Computed values

When tetragonal P42/nmc ZrO$_{2}$ with Co substituting 6.25% of the cation sites and charge-compensating vacancies on 3.12% of the O sites (unstressed, disorder represented by a single Zr$_{30}$Co$_{2}$O$_{62}$ quasirandom cell) is calculated with GGA-PBEsol (remark: not checked against measurements), the ε$_{∞}$ (mean) is 5.59.

We ran r²SCAN on tetragonal P42/nmc Hf$_{0.5}$Zr$_{0.5}$O$_{2}$ with Gd substituting 12.5% of the cation sites and charge-compensating vacancies on 3.12% of the O sites (unstressed, disorder represented by a single Hf$_{14}$Zr$_{14}$Gd$_{4}$O$_{62}$ quasirandom cell) (remark: not checked against measurements; the tetragonal cell is distorted, and is tetragonal only on average; nearer to cubic than to tetragonal) and found that its ε$_{∞}$ (mean) is 4.81.

When t-phase Hf$_{0.5}$Zr$_{0.5}$O$_{2}$ (space group P42/nmc) (Hf$_{16}$Zr$_{16}$O$_{64}$ SQS supercell, one configuration, matched to the polar phase's (101) plane at +1% biaxial strain, own lowest-energy orientation) is calculated with r²SCAN (remark: not checked against measurements), the ε$_{∞}$ (mean) is 4.90.

We ran HSE on monoclinic (P21/c) ZrO2 with S on 3.12% of the anion sites (stress-free, Zr32O62S2 cell) (remark: not checked against measurements) and found that its ε$_{∞}$ (mean) is 4.75.

We ran HSE on polar Pca2₁ HfO$_{2}$ with cation-site fractions of 12.5% Gd and 12.5% Nb (unstressed, disorder represented by a single Hf$_{24}$Gd$_{4}$Nb$_{4}$O$_{64}$ quasirandom cell) (remark: not checked against measurements) and found that its ε$_{∞}$ (mean) is 4.54.

We ran LDA on monoclinic (P21/c) HfO2 with Ca on 9.38% of the cation sites and compensating vacancies on 4.69% of the O sites (stress-free, one quasi-random Hf29Ca3O61 cell) (remark: not checked against measurements) and found that its ε$_{∞}$ (mean) is 4.77.

We ran r2SCAN+rVV10 on tetragonal (P42/nmc) HfO2 with Ga on 18.8% of the cation sites and compensating vacancies on 4.69% of the O sites (stress-free, one quasi-random Hf26Ga6O61 cell) (remark: not checked against measurements; the tetragonal cell is distorted, and is tetragonal only on average) and found that its ε$_{∞}$ (mean) is 4.51.

We ran GGA-PBEsol on tetragonal (P42/nmc) Hf0.5Zr0.5O2 with Si on 6.25% of the cation sites (clamped to the polar phase's (111) plane at +3% biaxial strain, in its own lowest orientation, one quasi-random Hf15Zr15Si2O64 cell) (remark: not checked against measurements; the tetragonal cell is distorted, and is tetragonal only on average) and found that its ε$_{∞}$ (mean) is 5.16.

We ran r²SCAN on the P21/c monoclinic phase of ZrO$_{2}$ with Al dopants on 9.38% of cation sites and V co-dopants on 9.38% (unstressed, disorder represented by a single Zr$_{26}$Al$_{3}$V$_{3}$O$_{64}$ quasirandom cell) (remark: not checked against measurements) and found that its ε$_{∞}$ (mean) is 4.95.

We ran HSE on ZrO$_{2}$:(Ga,F) in the polar Pca2₁ phase, 3.12% cation-site Ga and 1.56% anion-site F (unstressed, disorder represented by a single Zr$_{31}$GaO$_{63}$F quasirandom cell) (remark: not checked against measurements) and found that its ε$_{∞}$ (mean) is 4.63.

We ran LDA on tetragonal (P42/nmc) ZrO2 with Ca on 3.12% of the cation sites and Nb on 6.25% of the cation sites (stress-free, one quasi-random Zr29Nb2CaO64 cell) (remark: not checked against measurements) and found that its ε$_{∞}$ (mean) is 5.61.

When Y/Ta co-doped tetragonal ZrO$_{2}$ (P42/nmc) with 6.25% Y and 6.25% Ta on the cation sites (unstressed, disorder represented by a single Zr$_{28}$Y$_{2}$Ta$_{2}$O$_{64}$ quasirandom cell) is calculated with GGA-PBEsol (remark: not checked against measurements), the ε$_{∞}$ (mean) is 5.54.